gaseous WOCl4(C2H4), name: tetrachloro(ethylene)oxotungsten / ωB97X-D3(BJ) / E_ZPE 1.723 eV